Calculated properties

SevenNet-0 (machine-learned potential) run on Ge8 Ti3 W1 (Amm2) (remark: doubtful: it relaxed to a cell whose proportions differ from the given one's by over 8%) finished: min. optical phonon freq. at Γ (imag. as negative) = 37.64 cm⁻¹
SevenNet-l3i5 (machine-learned potential) run on Ge1 Hf2 N4 (P2_1/m) finished: min. optical phonon freq. at Γ (imag. as negative) = 75.24 cm⁻¹